{"compound": "La3RhTe2", "space_group": "I4/mmm", "method": "r²SCAN+rVV10", "La 5d orbital occupancy per atom": 2.0, "occupied La 5d band centre relative to EF [eV]": -2.71, "La 4f orbital occupancy per atom": 0.2, "occupied La 4f band centre relative to EF [eV]": -2.42, "Rh 4d orbital occupancy per atom": 8.3, "occupied Rh 4d band centre relative to EF [eV]": -2.64}
{"compound": "CuPd8V2", "space_group": "Immm, No. 71", "method": "DFT (r2SCAN)", "V 3d orbital occupancy per atom": 3.7, "occupied V 3d band centre relative to EF [eV]": -2.39, "Pd 4d orbital occupancy per atom": 9.3, "occupied Pd 4d band centre relative to EF [eV]": -3.17, "Cu 3d orbital occupancy per atom": 9.8, "occupied Cu 3d band centre relative to EF [eV]": -2.30}
{"compound": "BaNaBO3", "space_group": "C2/m, No. 12", "method": "DFT (r2SCAN)", "Ba 5p orbital occupancy per atom": 5.9, "occupied Ba 5p band centre relative to the VBM [eV]": -10.61, "B 2p orbital occupancy per atom": 1.1, "occupied B 2p band centre relative to the VBM [eV]": -3.81, "O 2p orbital occupancy per atom": 5.1, "occupied O 2p band centre relative to the VBM [eV]": -2.17}
{"compound": "Mg3Ag2Ga4Al2", "space_group": "P-3m1", "method": "DFT (r2SCAN)", "Ag 4d orbital occupancy per atom": 9.7, "occupied Ag 4d band centre relative to EF [eV]": -5.89, "Ga 4s orbital occupancy per atom": 1.4, "occupied Ga 4s band centre relative to EF [eV]": -6.70, "Ga 4p orbital occupancy per atom": 2.9, "occupied Ga 4p band centre relative to EF [eV]": -3.09}
{"compound": "Li2VF6", "space_group": "P42/mnm", "method": "r²SCAN+U", "V 3d orbital occupancy per atom": 2.7, "occupied V 3d band centre relative to the VBM [eV]": -4.01, "F 2p orbital occupancy per atom": 5.6, "occupied F 2p band centre relative to the VBM [eV]": -3.97}
{"compound": "TiNp3Na4S8", "space_group": "R-3m, No. 166", "method": "DFT (r2SCAN)", "Np 6d orbital occupancy per atom": 2.0, "Np 5f orbital occupancy per atom": 4.2, "occupied Np 5f band centre relative to EF [eV]": -0.77, "Ti 3d orbital occupancy per atom": 2.6, "occupied Ti 3d band centre relative to EF [eV]": -2.41, "S 3p orbital occupancy per atom": 4.8}
{"compound": "Sr2V3O8(OH)", "space_group": "P21/m", "method": "r²SCAN+U", "V 3d orbital occupancy per atom": 3.0, "occupied V 3d band centre relative to the VBM [eV]": -3.94, "O 2p orbital occupancy per atom": 4.9, "occupied O 2p band centre relative to the VBM [eV]": -3.66, "H 1s orbital occupancy per atom": 0.3, "occupied H 1s band centre relative to the VBM [eV]": -7.47}
{"compound": "B3 magnesium sulphide", "method": "DFT (r2SCAN)", "S 3p orbital occupancy per atom": 5.5, "occupied S 3p band centre relative to the VBM [eV]": -1.24}